{"compound": "hydroxylated monoclinic ZrO2(-111), with 4.5 bridging OH per nm²", "system": "reaction O-[C3H9Si]* + Hf(NMe2)4 → O-Hf(NMe2)3* + [C3H9Si]NMe2 (Hf(NMe2)4 = tetrakis(dimethylamido)hafnium) at a full inhibitor layer of (dimethylamino)trimethylsilane (bound by SiMe3(NMe2) + H* → SiC3H9* + C2H7N; 3.0 per nm²), less one molecule per cell,, 1.33 nm² cell", "method": "rev-vdW-DF2//r²SCAN+rVV10", "remark": "not checked against measurements; from a constrained structure, not a true saddle", "TS energy relative to separated reactants [eV]": 1.36, "energy barrier with respect to the adsorbed state [eV]": 1.83}
{"compound": "gas-phase reaction Si(NMe2)3(OiPr) → Si(NMe2)2(OiPr) + NMe2", "method": "a collision-limit estimate on ωB97M(2)//PBE0-D3(BJ)", "remark": "not checked against measurements", "upper-limit estimate of log10(k_∞ / s⁻¹) at T = 200 °C": -26.1, "upper-limit estimate of log10(k_∞ / s⁻¹) at T = 300 °C": -18.0, "upper-limit estimate of log10(k_∞ / s⁻¹) at T = 400 °C": -12.3}
{"compound": "uncovered (0001) face of ruthenium", "system": "Cl atom (in ClSi; bonded to Si) of reacted SiCl2 (split into ClSi (on Ru) and Cl (on Ru)), θ = 0.99 nm⁻²", "method": "PBEsol ΔSCF on r²SCAN+rVV10 geometries", "remark": "its lab check passed, but had no case like this; other products may be lower", "BE(Cl 2p3/2) relative to the Fermi edge with single-line experimental calibration [eV]": 198.87}
{"compound": "CO adlayer on the Al-terminated Al3Ti (110) facet", "system": "slab area 1.4 × 10⁻¹⁴ cm² per cell", "method": "RPBE//rev-vdW-DF2", "remark": "not checked against measurements", "coverage-averaged adsorption energy at 0.7/nm², per adsorbate, negative when stable [eV]": -0.80, "coverage-averaged adsorption energy at 2.1/nm², per adsorbate, negative when stable [eV]": -0.74, "coverage-averaged adsorption energy at 4.3/nm², per adsorbate, negative when stable [eV]": -0.62}
{"compound": "F-Si(100) surface (2×1, 1 F on each dimer atom)", "system": "etch step (*Si)2(*SiF)SnF + HF(g) → (*Si)(*SiF)SnF2 + *SiH (HF breaking the Sn-Si back bond; Sn in place of the reacting Si atom), simulation box with 1.18 nm² in-plane area", "method": "transition-state theory on HSE06-D3(BJ)//r²SCAN+rVV10 with a ωB97M-V cluster correction", "remark": "r2SCAN+rVV10 missed its lab check on barriers", "log base 10 of the number of barrier crossings per second per open site from the gas at 25 °C and 1 Torr": -17.8, "log base 10 of the number of barrier crossings per second per open site from the gas at 250 °C and 1 Torr": -8.9, "log base 10 of the number of barrier crossings per second per open site from the gas at 600 °C and 1 Torr": -4.1, "log10 of the forward rate constant (s⁻¹) at 25 °C, starting from the adsorbed reactant": -16.8, "log10 of the forward rate constant (s⁻¹) at 250 °C, starting from the adsorbed reactant": -4.0, "log10 of the forward rate constant (s⁻¹) at 600 °C, starting from the adsorbed reactant": 2.8}
{"compound": "alpha-GaN", "system": "complex formed by a gallium monovacancy and fluorine incorporated on the nitrogen sublattice, charge +1, spin 1, about Cs symmetry, nucleus: Ga with 4 N at 1.93 to 1.94 Å, 1.93 Å from the atom with the most spin, mean of 2 alike", "method": "HSE06", "remark": "the ground state is unsure; the isotropic part lacks core polarization", "principal value of A(⁶⁹Ga) closest to zero [MHz]": -44.7, "gallium-69 hyperfine parameter along the principal axis of second-strongest coupling [MHz]": -50.1, "principal value of A(⁶⁹Ga) with the greatest magnitude [MHz]": -51.6}
{"compound": "β-Si3N4(0001) with 6.0 NH2 and 6.0 NH per nm²", "system": "etch step (*N)2(*NH)Si(OH) + H2O(g) → (*N)2Si(OH)2···*NH2 (H2O adding across the Si-N back bond (to *NH)), 1.50 nm² cell", "method": "r²SCAN+rVV10", "Si-O distance at the transition state (a bond that the reaction forms) [Å]": 2.24, "N-H distance at the transition state (a bond that the reaction forms) [Å]": 1.08, "scissile O–H bond length in the transition structure [angstrom]": 1.46, "lower-bound value of the transition structure's imaginary frequency [1/cm]": 314}
{"compound": "AlN(0001) with every outermost Al atom capped, 75% by NH2 and 25% by NH3", "system": "reaction N-H* + Mo(NMe2)4 → N-Mo(NMe2)3* + HNMe2 (Mo(NMe2)4 = tetrakis(dimethylamido)molybdenum), 1.00 nm² of surface per supercell", "method": "HSE06-D3(BJ)//r²SCAN+rVV10", "remark": "not checked against measurements; a structure isn't fully relaxed; the polar slab has an unscreened field", "overall energy change of reaction from isolated reactants to isolated products [eV]": -0.23}
{"compound": "amorphous InGaZnO_x (In/Ga/Zn molar ratio 1/2/1)", "system": "Zn atom (with a share of the trapped electrons; neighbours O at 1.96, 2.02 and 2.09 Å; nearest metal Zn at 2.55 Å; 1.59 Å from the defect) at an O vacancy (charge 0; the missing O was bonded to 1 Ga and 3 Zn; nearest metals Zn at 1.5 Å, Zn at 1.6 Å, Zn at 1.6 Å, Ga at 2.7 Å and In at 3.5 Å)", "method": "r2SCAN", "remark": "not checked against measurements; a learned potential made the glass; with the core hole its sign may differ", "initial-state Zn 1s core-level binding energy shift relative to the Zn average in the defect-free film [eV]": 0.60, "initial-state Zn 1s core-level shift (CLS) from the same atom's binding energy in the pristine structure [eV]": 0.84}
{"compound": "amorphous WO3 slab with a surface OH density of 4.1 per nm², modeling the native oxide on tungsten", "system": "bis(ethylcyclopentadienyl)ruthenium adsorbed on a full inhibitor layer of bis(dimethylamino)dimethylsilane (bound by SiMe2(NMe2)2 + 2 H* → SiC4H13N* + C2H7N; 2.0 per nm²), less one molecule per cell,, 1.46 nm² of surface per supercell", "method": "transition-state theory on optB88-vdW//r²SCAN+rVV10", "remark": "not checked against measurements; one patch of a glass that a learned potential made; with estimated vibrations", "Arrhenius activation energy for molecular desorption (250 °C) [eV]": 1.28, "log10(k_des/s⁻¹) for molecular desorption at 150 °C": 2.9, "log10(k_des/s⁻¹) for molecular desorption at 250 °C": 5.9, "log10(k_des/s⁻¹) for molecular desorption at 350 °C": 7.8}
{"compound": "hexagonal B2Nb", "system": "cell and coordinates from the r²SCAN meta-GGA", "method": "r²SCAN + Boltzmann transport with a constant mean free path", "remark": "this method missed its lab check", "weak-field ordinary Hall coefficient at 295 K with the magnetic field along the a axis [×10⁻¹⁰ m³/C]": -1.43, "weak-field ordinary Hall constant at 295 K for a c-axis field (positive if hole-like) [×10⁻¹⁰ m³/C]": -0.747, "ordinary ⟨R_H⟩ (295 K, B → 0, orientation average) [×10⁻¹⁰ m³/C]": -1.21}
{"compound": "gaseous StBu", "system": "name: tert-butanethiyl radical", "method": "ωB97X-D3(BJ)", "zero-point energy E_ZP [eV]": 3.329}
{"compound": "reactant complex of the gas-phase protolysis Al(CH3CH(CH3)O)(CH3)2 + HCOOH → Al(HCOO)(CH3)2 + CH3CH(CH3)OH", "system": "spin-zero state", "method": "r²SCAN-D4//ωB97X-D3(BJ)", "remark": "not checked against measurements", "H(298 K) − ΣH(free reactants, 298 K) [kJ/mol]": -43.4}
{"compound": "α-Al2O3", "space_group": "R-3c, No. 167", "system": "oxygen monovacancy (V_O), direction-averaged, q = +2, n_def = 1e20 cm⁻³, carrier-phonon scattering not included", "method": "PBEsol (partly with r²SCAN force constants) + T-matrix and Boltzmann transport", "remark": "the same calculation in r2SCAN missed its lab check on dopants that give free carriers; the defect's scattering is probably a little low; a lower structure may have been missed; this charge state may not be the stable one", "phonon thermal conductivity at 300 K with mean free paths limited to 20 nm by boundary scattering [W/mK]": 10.8, "phonon thermal conductivity at 300 K with mean free paths limited to 100 nm by boundary scattering [W/mK]": 17.3, "phonon thermal conductivity at 300 K with mean free paths limited to 1000 nm by boundary scattering [W/mK]": 25.3}
{"compound": "amorphous InGaZnO4 of low density (5.53 g/cm³)", "system": "Zn atom (bonded to 4 O; 3.85 Å from the defect) at interstitial H (charge +1; as a hydroxyl; nearest metals In at 2.6 Å, Ga at 2.6 Å, In at 3.0 Å, Ga at 3.0 Å and Zn at 3.5 Å)", "method": "HSE06 on r²SCAN geometries", "remark": "such values missed their lab check; a learned potential made the glass; includes a lasting rearrangement of the glass; the sign means little, as η is near 1", "⁶⁷Zn quadrupole coupling constant (C_Q) [MHz]": -22.3}
{"compound": "gaseous Se(NEtMe)(OH)", "system": "name: (ethylmethylamido)(hydroxo)selenium", "method": "CCSD(T)//ωB97X-D3(BJ)", "remark": "not checked against measurements; the ion is at best metastable", "adiabatic ionization energy [eV]": 7.74}
{"compound": "Al(CH3)2ClI(ads) → Al(CH3)ClI(ads) + CH3(ads) on Al-terminated theta-CuAl2(001)", "method": "RPBE//rev-vdW-DF2", "remark": "this method puts whole depositions too far uphill", "reaction energy with each species adsorbed separately [eV]": -0.30}
{"compound": "reaction of adsorbed SiCH3 with adsorbed H to form adsorbed CH4 and adsorbed Si on molybdenum (110)", "method": "RPBE//rev-vdW-DF2", "remark": "only an estimate, as no saddle converged", "ΔE‡ from the separately adsorbed reactants [eV]": 1.88}
{"compound": "quartz (O2Si)", "space_group": "P3221, No. 154", "system": "complex formed by hydrogen in an interstitial position and gallium incorporated on the silicon sublattice, total magnetic moment 0 μB for q = 0 and 1 μB for q = -1", "method": "DD-r²SCAN", "remark": "it has rearranged away from the named sites; one charge is never the lowest (negative U)", "acceptor ionization energy (0/1-) [eV]": 9.14, "(0/1-) defect level below the bottom of the conduction band [eV]": 1.44}
{"compound": "amorphous InGaZnO_x (In/Ga/Zn molar ratio 1/4/1)", "system": "Ga atom (bonded to 4 O; 3.97 Å from the defect) at interstitial H (charge -1; as a hydroxyl; nearest metals Ga at 2.4 Å, Ga at 2.5 Å, In at 2.6 Å, Ga at 2.7 Å and In at 2.9 Å)", "method": "HSE06 on r²SCAN geometries", "remark": "such values missed their lab check; a learned potential made the glass; metals trap two of the electrons, and in HSE06 such forms are almost never as stable as charge +1; includes a lasting rearrangement of the glass", "⁷¹Ga quadrupole coupling constant (C_Q) [MHz]": 16.7}
{"compound": "amorphous InGaZnO_x (In/Ga/Zn molar ratio 4/2/3)", "system": "In atom (bonded to 6 O at 2.11 to 2.31 Å), undefected host, quenched structure no. 3", "method": "r2SCAN", "remark": "such values missed their lab check, which had only other elements; a learned potential made the glass", "C_Q (e²qQ/h) of ¹¹⁵In [MHz]": 155, "asymmetry parameter of the nuclear quadrupole interaction": 0.65}
{"compound": "the gas-phase dissociative ionization e⁻ + SiCl(NHMe) → SiCl + NHMe⁺ (rearranged) + 2 e⁻", "method": "CCSD(T)//ωB97X-D3(BJ)", "remark": "not checked against measurements", "thermodynamic threshold energy at 0 K [eV]": 10.26}
{"compound": "CH3CH(a) → CH3C(a) + H(a) on the Ir(111) facet", "method": "harmonic transition-state theory on r²SCAN+rVV10//rev-vdW-DF2", "remark": "the same calculation in rev-vdW-DF2 missed its lab check on barriers; the saddle is mainly another motion than the bond's breaking", "log10 of the forward rate constant in s⁻¹ at 200 °C": 12.3, "log10 of the forward rate constant in s⁻¹ at 300 °C": 12.3, "log10 of the forward rate constant in s⁻¹ at 400 °C": 12.4, "log10 of the reverse rate constant in s⁻¹ at 300 °C, per site at unit coverages": 2.1}
{"compound": "Si42C10O64 model of amorphous silicon oxycarbide containing 9 at.% carbon and no hydrogen", "system": "reaction Si-O + HF → Si-F + H-O of one molecule with one Si-O bond, site selected as typical, Si–O distance 1.63 Å, first shell of 4 O for the attacked Si and 2 Si for the leaving O, Si–O–Si = 134°", "method": "r²SCAN+rVV10", "remark": "this method missed its lab check on reaction energies; the glass is a bond-switching model; the attacked bond doesn't fully break", "reaction free energy (25 °C, 1 bar of each gas) [eV]": 0.66, "reaction free energy (400 °C, 1 bar of each gas) [eV]": 1.23, "reaction free energy (900 °C, 1 bar of each gas) [eV]": 1.97}
{"compound": "Cu interstitial in a-SiO2", "system": "+1 charge state, Fermi level at the middle of the gap, averaged over supercells using the most stable site in each", "method": "DD-PBE0 on r²SCAN geometries", "remark": "not checked against measurements; a learned potential made the glass", "solution energy relative to a free Cu atom [eV]": -2.10}
{"compound": "short-circuited TaN(001)/Hf0.5Zr0.5O2(001)/TaN(001) heterostructure with Hf0.5Zr0.5O2 in the polar orthorhombic phase (Pca2_1)", "system": "thickness: 8 cation planes, alloy: ordered, electrodes: TaN (B1) strained to the film, model: abrupt single-domain, P reference: cubic fluorite", "method": "HSE06 band edges on the r²SCAN+rVV10 line-up", "remark": "this method missed its lab check; the electrode is strained by up to 6.9%", "electron Schottky barrier height with polarization pointing away from the interface [eV]": 1.80, "electron Schottky barrier height with polarization pointing toward the interface [eV]": 1.45, "E_F − E_V at the interface that the polarisation points away from [eV]": 3.96, "hole barrier height for polarization directed toward the interface [eV]": 4.32}
{"compound": "the gas-phase ligand exchange MoF6 + Al(CH3)3 → Mo(CH3)F5 + Al(CH3)2F", "method": "ωB97X-D3(BJ)", "interatomic distance R(Mo-C) of the newly created bond in the first product [angstrom]": 2.11, "BO_Mayer(Mo–C) of the new bond in product 1": 1.10, "Mo Hirshfeld charge (first product) [e]": 1.07, "length of the newly formed Al–F bond in the second product [angstrom]": 1.67, "Mayer's bond order for the new aluminum-fluorine bond in the second-listed product": 1.06, "q_Hirshfeld(Al) in product 2 [e]": 0.65}
{"compound": "wurtzite Al0.67Sc0.33N with 16.7% B on the cation sublattice", "system": "(0001) thin film under +3% biaxial strain, one quasirandom Al24Sc16B8N48 supercell", "method": "r²SCAN+rVV10", "remark": "this method missed its lab check", "k_t² [%]": 26.6}
{"compound": "Pca2₁ HfO2 with 12.5% Te on the cation sites", "system": "at zero stress, single quasirandom Hf28Te4O64 supercell without domain walls, tensor axes: 1 long axis, 3 along P (P = 0 in fluorite)", "method": "r²SCAN+rVV10", "frozen-ion elastic constant C33 [GPa]": 429}
{"compound": "amorphous HfO2 with 6.7 OH per nm², then modified (OH replaced by Cl: 0.8 per nm²)", "system": "recoil ejection of Cl from the surface, outermost Cl atom with 1 Cl-Hf bond to the surface, recoil along the outward surface normal, 1.19 nm² cell, 0 K", "method": "r2SCAN", "remark": "a learned potential made the glass", "chlorine–hafnium bond length to the surface before the kick [angstrom]": 2.50, "Bader effective charge of the struck chlorine atom before momentum transfer [e]": -0.72, "average Bader charge on the bonded Hf neighbours prior to recoil [e]": 2.61}
{"compound": "a Ge dangling bond (backed by two Si and one Ge) near the interface of SiO2 on relaxed Si0.5Ge0.5(001)", "system": "0.5 Å into the Si0.5Ge0.5 from interface 2, total charge 0, reaction: Ge• + H2 → Ge-H + H", "method": "r²SCAN + transition-state theory with a kT/h prefactor", "remark": "one path at one site in one model; the released atom ends up bonded, not free; more than one step, with one saddle converged; the same calculation in HSE06 missed its lab check", "log10 of the ZPE-corrected forward rate constant in s⁻¹ at 125 °C": -4.8, "log10 of the ZPE-corrected forward rate constant in s⁻¹ at 400 °C": 2.7}
{"compound": "NbSi2", "space_group": "P6222, No. 180", "system": "niobium on the silicon site", "method": "RPBE + dilute-defect thermodynamics", "remark": "not checked against measurements", "effective defect formation energy in the stoichiometric compound at low temperature [eV]": 3.22}